Computed values

compound; space group; system; method; remark; highest Γ-point phonon frequency [cm-1]
Ag4LiI5; R-3m; -; DFT (r2SCAN); without LO-TO splitting; 247
InBN2; P-4m2; -; DFT (r2SCAN); without LO-TO splitting; 893
full-Heusler MnRh₂Sb; #225; -; hybrid DFT (HSE06); without LO-TO splitting; 212
Sn₂PbSi; #160; -; DFT (PBEsol); without LO-TO splitting; 307
K2PtTe2; Cmc21; -; SevenNet-0 (machine-learned potential); without LO-TO splitting; 156
CsH; #194; -; r2SCAN+D4; without LO-TO splitting; 757
Mn₃Co₄Sn; #139; -; DFT (PBEsol); without LO-TO splitting; 292
ordered PbS₀.₅Se₀.₅; #115; -; DFT (r2SCAN); without LO-TO splitting; 216
LiAlSi₂O₆; #21; -; DFT (PBEsol); without LO-TO splitting; 1149
Ag₂HgSnS₄; #121; -; DFT (PBEsol); without LO-TO splitting; 326
Ta₃W; #225; with the lattice vectors of V₃W; DFT (PBEsol); without LO-TO splitting; 263
In3GaB2P6; P3m1; on the lattice of In3GaB2As6; DFT (r2SCAN); without LO-TO splitting; 682
Au2Ag2Al; I4/mmm; -; DFT (PBEsol); without LO-TO splitting; 262
L12 PtPd3; Pm-3m; -3% biaxial strain in the (001) plane; DFT (PBEsol); without LO-TO splitting; 240
Sc4InAlN6; Amm2; -; DFT (PBEsol); without LO-TO splitting; 626
CdSc₃N; #221; -; hybrid DFT (HSE06); without LO-TO splitting; 435
AuNiO₂; #194; with the lattice vectors of AuRhO₂; MACE-MPA-0 (machine-learned potential); without LO-TO splitting; 473
Mg₄SSe₂Te; #115; -0.8% strain applied along the [110] axis; DFT (r2SCAN); without LO-TO splitting; 345
Cs2Se; Fdd2; -; PET-OMat-S (machine-learned potential); without LO-TO splitting; 95
NiAg₂In; #139; -; DFT (PBEsol); without LO-TO splitting; 181
ZrNb₂C₂; #71; -; hybrid DFT (HSE06); without LO-TO splitting; 637
Cu2Al2S3Te; C2; +1.5% biaxial strain in the (100) plane; DFT (r2SCAN); without LO-TO splitting; 420
Cs₂LuAgBr₆; #225; -; DFT (r2SCAN); without LO-TO splitting; 187
rock-salt YN; -; shear strain of +3.6% between the [001] and [110] directions; rVV10; without LO-TO splitting; 192